We ran HSE06@PBE on LiHS (space group Pmc21) and found that its calculated largest energy gap near the Fermi level is 4.622 eV and its calculated energy gap between occupied and unoccupied states is 4.622 eV.
We ran GGA-PBEsol on orthorhombic ordered Mg0.6Zn0.4O (space group Immm) and found that its enthalpy of formation is -2.21 eV atom⁻¹.
We ran HSE06@PBE on monoclinic ordered Ge0.5Si0.5O2(001) (space group P2_1) (14.3 Å slab) and found that its calculated band gap is 4.69 eV.
When a two-dimensional structure of rhombohedral CdGeCl6 (space group R3) (2-layer slab) is calculated with PBE+D3 (remark: doubtful), the ionisation energy is 7.73 eV.
We ran LDA on tetragonal VTiN2(110) (space group P4/mmm) (10.3 Å slab) and found that its mean density of states in a window of roughly ±0.2 eV centred on E_F is 0.684 states/eV per atom.
We ran LDA on neutral Cu in an interstitial position in monoclinic GaIn3As2Sb2 (space group Pm) (32-atom cell, μ_i = μ_i(pure element)) (remark: doubtful: it includes the strain energy of another functional's geometry) and found that its E_form is 0.35 eV.
We ran GGA-PBE on a slab model of the (110) surface of LiInO (around 9 Å in thickness, indices relative to the ordered structure's axes, outermost In exchanged for Ag) and found that its mean density of states in a window of roughly ±0.2 eV centred on E_F is 0.197 states/eV per atom.
We ran LDA on tetragonal NbP(110) (space group I4_1md) (7.0 Å slab) and found that its work function φ is 4.21 eV.
We ran r²SCAN on the (10-10) surface of wurtzite AlN (space group P63mc) (5.4 Å film) (remark: doubtful: it includes the strain energy of another functional's geometry) and found that its γ_surf is 2.25 J m-2.
When neutral antisite In on the Cu sublattice (site 3 of 4) in monoclinic Cu7InO4 (space group C2/m) (24-atom cell, μ_i = μ_i(pure element)) is calculated with GGA-PBE, the E_form is 0.06 eV.
We ran HSE06@PBE on baddeleyite-type TaNO(010) (10.1 Å slab) and found that its E_vac − E_CBM is 2.26 eV.
We ran GW (G₀W₀@PBE) on Sn2Ge2Se2TeS (space group Pm) and found that its calculated band gap is 0.72 eV.